Calculated properties

| Crystal | Space group | Case | Functional | Remark | Result |
|---|---|---|---|---|---|
| SiO2/Si3N4 | - | N atom (bonded to 1 H at 1.03 Å and 3 Si at 1.81 to 2.06 Å; 4.8 Å from the defect's centre; 3.2 Å into the amorphous Si3N4 from the other interface) at an N vacancy (charge +1; 5.8 Å into the amorphous Si3N4 from the interface) in a stack | r²SCAN ΔSCF on HSE06 geometries | atoms' shifts narrowly missed their lab check; one small model of the interface; atoms move off their sites; a lower structure may be missing | N 1s binding energy shift relative to the average inside the defect-free amorphous Si3N4 2.50 eV |
| amorphous In-Ga-Zn oxide (In:Ga:Zn = 5:1:3) | - | In atom (with a share of the trapped electrons; neighbours O at 2.08, 2.10, 2.14 and 2.25 Å; nearest metal In at 2.84 Å; 4.87 Å from the defect) at interstitial H (charge -1; as a hydroxyl; nearest metals In at 2.5 Å, In at 2.5 Å, Zn at 2.5 Å, In at 2.6 Å and In at 2.7 Å) | r²SCAN | not checked against measurements; a learned potential made the glass; it may ionize in a larger cell; metals trap two of the electrons, and in HSE06 such forms are almost never as stable as charge +1; includes a lasting rearrangement of the glass; without the cell's charged background, about 0.2 eV higher per unit of positive charge; with the core hole its sign may differ | In 1s binding energy shift without final-state effects, relative to the In average in the defect-free film -0.15 eV; initial-state contribution to the In 1s binding energy shift, referenced to the same atom with no defect present 0.18 eV |
| HfSiO4 | I41/amd | F on O's site next to interstitial H, charge -1, spin 1/2, about C1 symmetry, nucleus: O with 1 Si at 1.67 Å and 2 Hf at 2.09 to 2.14 Å, 4.73 Å from the atom with the most spin | PBEsol on HSE06 geometries | this charge is never the stable one | ¹⁷O isotropic hyperfine coupling constant -7.62 MHz; anisotropic part b of the ¹⁷O hyperfine interaction (A∥ = a_iso + 2b) -0.86 MHz; ¹⁷O quadrupolar coupling constant CQ 2.29 MHz; site spin magnetisation (Voronoi-cell integration) 0.006 electrons |
| the reaction Ru(acac)2(CO)2* → Ru(CH3C(O)CHC(CH2)O)(acac)(CO)2* + H* on Ru(10-15) precovered with 10.6 B per nm² | - | 1.69 nm² cell, acac: acetylacetonate | RPBE//rev-vdW-DF2 | the search may have missed a lower arrangement of the layer; the clean surface was searched harder than the layer; it binds differently on the clean surface | ΔEa,app (covered − clean), with gas-phase reference states -0.14 eV |
| cyclo[CCHCHCHCH] surface species on rhodium (100) | - | - | optB88-vdW//rev-vdW-DF2 | the same calculation in rev-vdW-DF2 missed its lab check | ΔEf [CH4(g)/H2(g) reference] 4.57 eV |
| diamond (C) | - | Pd at a substitutional site, charge -1, spin 3/2, about Td symmetry, nucleus: C with 4 C at 1.49 to 1.56 Å, 2.58 Å from the atom with the most spin, mean of 12 alike | HSE | - | isotropic ¹³C hyperfine coupling constant -3.41 MHz; anisotropic ¹³C HFC A_aniso (A∥ = A_iso + 2A_aniso) 0.50 MHz; site spin magnetisation (Voronoi-cell integration) 0.010 electrons; s-orbital spin population in the atom's PAW sphere -0.002 electrons; local p-channel spin population (PAW-sphere projection) -0.009 electrons |
| GaP | F-43m, #216 | substitutional In on the Ga site at the P-core undissociated 60° dislocation, Burgers vector 1/2⟨110⟩, line along ⟨110⟩, glide plane (111), core structure: glide set, with a 5/7 ring and a single period, one defect per 15.4 Å of line | HSE06 on r²SCAN geometries | the same calculation in r2SCAN missed its lab check in Si | Eb to the dislocation (q = 0, Eb > 0 attractive) 0.54 eV |
| gaseous MgCl(NMe2) | - | name: chloro(dimethylamido)magnesium | G0W0@ωB97X-D3(BJ)//ωB97X-D3(BJ) | not checked against measurements | binding energy of occupied level 2, counted from the highest, with levels of like energy grouped 11.2 eV; binding energy of occupied level 3, counted from the highest, with levels of like energy grouped 11.5 eV; binding energy of occupied level 4, counted from the highest, with levels of like energy grouped 12.6 eV; binding energy of occupied level 5, counted from the highest, with levels of like energy grouped 13.0 eV; binding energy of occupied level 6, counted from the highest, with levels of like energy grouped 13.7 eV; binding energy of occupied level 7, counted from the highest, with levels of like energy grouped 14.9 eV |
| otherwise uncovered (10-10) surface of Al0.5Ga0.5N | - | reaction CH3* + H* → CH4(g) (recombinative desorption) at two bonded surface atoms (Ga-CH3 and N-H), 1.27 nm² cell | transition-state theory on ωB97M-V//r²SCAN+rVV10 | r2SCAN+rVV10 missed its lab check on barriers; one random arrangement of the alloy | common logarithm of the reaction rate constant over the barrier (s⁻¹) at T = 700 °C 0.4; common logarithm of the reaction rate constant over the barrier (s⁻¹) at T = 900 °C 2.6; common logarithm of the reaction rate constant over the barrier (s⁻¹) at T = 1100 °C 4.1 |
| otherwise uncovered (11-20) surface of InN | - | reaction NH3(g) + H* → NH2* + H2(g) (exchange with a surface group; the molecule's H atom bonds to the surface group's H atom, and the rest of the molecule stays on the surface) at a surface In atom, 1.40 nm² cell | RPBE//r²SCAN+rVV10 | not checked against measurements; a higher saddle may lie on the way; a lower path may exist; the barrier may be largely the molecule's release from another site; the saddle covers only a later part of the step | energy barrier measured from the adsorbed state 1.47 eV; saddle-point energy relative to the separated reactants 0.46 eV; overall barrier height, largest energy difference between any state and a later, higher one, counting desorption 1.47 eV |
| a-SiO2 terminated by OH at an areal density of 4.1 nm⁻² | - | band of the O-H stretch of OH bonded to Si (2 modes per cell) at the reacting site before the step O-H* + SiMe3(OEt) → O-SiMe2(OEt)* + CH4, 1.5 nm² cell | r²SCAN+rVV10 | one small patch, and a learned potential made the glass | bond length averaged over the stretching bonds 0.959 Å; Cartesian harmonic force constant k coupling the two atoms along their bond 50.8 eV/Å² |
| Ni_Si in C54-TiSi2(131) (Si/Ti termination, site depth 0.5 Å) | - | axes a < b < c, Ni relaxes off the site | r²SCAN+rVV10 on rescaled rev-vdW-DF2 geometries | the same calculation in rev-vdW-DF2 missed its lab check on pure metals; metastable, as a structure with a displaced host atom lies lower | E_f(Ni_Si) referenced to solid Si and FM bulk Ni 0.43 eV; solute segregation energy (zero at the corresponding site 4.6 Å deep, negative where this site is more stable) -0.82 eV |
| non-crystalline In2O3 | - | In atom (bonded to 6 O; 2.85 Å from the defect) at interstitial H (charge +1; as a hydroxyl; nearest metals In at 2.5 Å, In at 2.6 Å, In at 2.7 Å, In at 2.8 Å and In at 2.9 Å) | r²SCAN | not checked against measurements; a learned potential made the glass; without the cell's charged background, about 0.2 eV higher per unit of positive charge; with the core hole its sign may differ | In 1s binding energy shift without final-state effects, relative to the In average in the defect-free film -0.11 eV; initial-state contribution to the In 1s binding energy shift, referenced to the same atom with no defect present 0.14 eV |
| B20 RuSi | - | Ar interstitial defect | r²SCAN | this charge state isn't settled | net atomic charge of Ar from Bader analysis, defect charge state 0 -0.28 e |
| gaseous Y(NH2)(OiPr) | - | name: amido(isopropoxo)yttrium | ωB97M-V//ωB97X-D3(BJ) | not checked against measurements | adiabatic EA 0.79 eV |
| SiC | F-43m, #216 | substitutional V on the Si site at the C core of the Lomer edge dislocation, Burgers vector 1/2⟨110⟩, line along ⟨110⟩, glide plane (001), core structure: 5/7 ring, one defect per 12.3 Å of line | dielectric-dependent r²SCAN hybrid on r²SCAN geometries | the same calculation in r2SCAN missed its lab check in Si; may be much too strong, as the cell's other dislocations add to the shear; the crystal between the cell's cores is strongly sheared | binding energy to the dislocation (positive = attractive) for a mid-gap Fermi level, charge state 0 at the core and +1 in the bulk 1.03 eV |